TiGeO4 (space group Cmmm), wavelength: 589 by HSE06 with independent particles, at 589 nm → n at 589 nm (HSE06, for ħω < direct E_g) 2.19, refractive-index anisotropy Δn at 589 nm from the HSE06 electronic structure (when below the direct energy gap) 0.156
rutile titanium dioxide, wavelength: 589 by HSE06 with independent particles, at 589 nm → n at 589 nm (HSE06, for ħω < direct E_g) 2.44, refractive-index anisotropy Δn at 589 nm from the HSE06 electronic structure (when below the direct energy gap) 0.194
thortveitite-type indium disilicate, wavelength: 589 by HSE06 with independent particles, at 589 nm → n at 589 nm (HSE06, for ħω < direct E_g) 1.74, refractive-index anisotropy Δn at 589 nm from the HSE06 electronic structure (when below the direct energy gap) 0.063